DFT results

- GaIn3P4 (110) [P-43m], outermost layer InGaP2, subsurface P, from the bulk band edges: HSE ionization potential (IP) 5.71 eV
- VBa2O4 [P21/c]: r2SCAN+U formation energy per atom -2.96 eV per atom
- Sc2GeTe4 (40-1) [C2/m], outermost layer a half layer of Ge, subsurface Te: r2SCAN+rVV10 outward displacement of the outermost Ge atoms relative to the slab centre -0.33 Å
- beta-Ga2O3 [C2/m], indium–carbon defect pair (InGa–CO): HSE (remark: the host may rearrange around C_O–In_Ga(+2)) charge-state transition level (+3/+2) referenced to the VBM 2.19 eV, charge-state transition level (+3/+2) under the CBM 1.99 eV, charge-state transition level (+2/0) referenced to the VBM 2.32 eV, charge-state transition level (+2/0) under the CBM 1.87 eV
- Al6CoFe5 (011) [P2/m], outermost layer a half layer of Fe, subsurface Al and Fe: r²SCAN vacuum work function 4.23 eV
- SbO2F [Cc], oxygen-on-fluorine antisite defect (OF): HSE (remark: further charges may be stable) acceptor ionization energy (0/-1) 1.33 eV, charge-state transition level (0/-1) under the CBM 1.90 eV
- AgHgPS4 [Pc], (001) surface, ending in half a plane of Hg over S, from the bulk band edges: r²SCAN electron affinity (EA) 4.20 eV
- alpha-SnO [P4/nmm], gallium–gallium defect pair (GaSn–GaSn): HSE metastable charge-state transition level (+2/+1) referenced to the VBM 0.58 eV, metastable charge-state transition level (+2/+1) under the CBM 0.03 eV, metastable charge-state transition level (-1/-2) referenced to the VBM 0.42 eV, metastable charge-state transition level (-1/-2) under the CBM 0.19 eV
- UP4S12 (100) [I41/a], outermost layer PS, subsurface S: r2SCAN+rVV10 outward displacement of the outermost S atoms relative to the slab centre -0.12 Å, outward displacement of the outermost P atoms relative to the slab centre -0.17 Å
- CrNi2Te3 [P21/m]: r2SCAN+rVV10 E_exf 24.9 meV/Å², E_exfol/atom 83 meV atom⁻¹, monolayer density of states at the Fermi level 0.45 per eV per atom, work function of the layer 4.78 eV, net magnetisation M of the isolated layer 1.17 μB per formula unit
- sphalerite ZnTe, zinc divacancy (VZn–VZn): r²SCAN (remark: v_Zn–v_Zn can rearrange into a lower defect) metastable charge-state transition level (-1/-2) referenced to the VBM 0.36 eV
- 4H-SiC [P63mc], P on Si's site next to interstitial F: r²SCAN metastable charge-state transition level (+2/+1) referenced to the VBM 0.85 eV
- CuHg2GaS4 [I-4], self-trapped electron: r²SCAN (remark: no self-trapped carrier was found) polaron self-trapping energy 0.00 eV
- monoclinic HfO2 [P21/c], lithium in an interstitial position (Li_{i}): r²SCAN (remark: some electrons of Li_i(-1) may be the host's own) metastable acceptor ionization energy (0/-1) 4.65 eV
- CoLa2Si3 (0001) [P6/mmm], outermost layer CoSi3, subsurface 2 La: r²SCAN vacuum work function 4.72 eV
- TiCaGeO5 (100) [C2/c], outermost layer O, subsurface O and CaTiGeO, from the bulk band edges: r²SCAN ionization potential (IP) 7.35 eV
- CdHgTe2 [P3m1], indium on the cadmium site (InCd), in the growth limit that most favours this defect: r2SCAN+rVV10 with HSE06 band edges formation energy in the +1 charge state with the Fermi level at the valence band maximum -0.43 eV, formation energy in the 0 charge state with the Fermi level at the valence band maximum 0.18 eV
- hexagonal La2O3, oxygen divacancy (VO–VO): r²SCAN charge-state transition level (-3/-4) referenced to the VBM 4.28 eV
- CdMgO2 (10-17) [R-3m], outermost layer a half layer of Cd, subsurface O: r²SCAN surface formation energy 1.33 J/m²
- CuTe2I (10-2) [P21/c], outermost layer CuI, subsurface Te, from the bulk band edges: HSE electron affinity (EA) 4.55 eV
- CsH3P2O6 (010) [P-1], outermost layer a half layer of H2O2, subsurface Cs (out of CsH) and O and, on the other side, outermost layer H (out of CsH), subsurface a half layer of H2O2 and O: r²SCAN avg. surface energy γs 0.34 J/m², position of filled surface states above the valence band edge 0.30 eV, half the trace of the mean surface stress tensor (tensile positive) 0.3 N/m
- AgLaBaTe2S (100) [Cmcm], outermost layer AgLaBaTe2S, subsurface AgLaBaTe2S: r2SCAN+rVV10 outward displacement of the outermost S atoms relative to the slab centre 0.00 Å, outward displacement of the outermost Ba atoms relative to the slab centre -0.23 Å, outward displacement of the outermost Te atoms relative to the slab centre 0.08 Å, outward displacement of the outermost Ag atoms relative to the slab centre -0.43 Å, outward displacement of the outermost La atoms relative to the slab centre -0.23 Å
- ScY2N3 (101) [Immm], outermost layer YN, subsurface ScN: r²SCAN surface formation energy 1.57 J/m²
- calcite-type ScBO3, nitrogen on the oxygen site (NO): HSE (remark: further charges may be stable) acceptor ionization energy (0/-1) 2.88 eV, charge-state transition level (0/-1) under the CBM 3.42 eV